Simulation summary

r²SCAN run on Na2AgCoF6 [P21/c, monoclinic] finished: total magnetic moment per atom = 0.00 μB per atom